DFT results

amorphous InGaZnO4 (a-InGaZnO4), Ga atom (bonded to 5 O; 3.93 Å from the defect) at interstitial H (charge -1; as a hydroxyl; nearest metals In at 2.5 Å, Ga at 2.6 Å, Ga at 2.7 Å, In at 2.8 Å and Ga at 2.9 Å) by LAK on r²SCAN geometries (remark: such values missed their lab check; a learned potential made the glass; metals trap two of the electrons, and in HSE06 such forms are almost never as stable as charge +1) -> quadrupole coupling C_Q of ⁷¹Ga -23.4 MHz